Computed values

rhombohedral In2Ga2SeTe3 [R3m], under biaxial strain of -3.6% in the (0001) plane
functional: GGA-PBEsol
cell volume per atom: 24.8 Å^3/atom

tetragonal KAlSe2 [I4/mcm], under biaxial strain of -2.4% in the (001) plane
functional: r²SCAN
computed E_g: 3.60 eV

rhombohedral La2NiAlO6 [R-3]
functional: r²SCAN
enthalpy of formation: -3.00 eV/atom

tetragonal Mn3Fe3Co2Pd2 [P4mm]
functional: PET-OMat-S (machine-learned potential)
G_Hill: 53.66 GPa
Hill-averaged Young's modulus: 145.2 GPa
elastic stiffness constant C11: 202.6 GPa
elastic stiffness constant C12: 119.8 GPa
elastic stiffness constant C13: 166.1 GPa
elastic stiffness constant C33: 219.8 GPa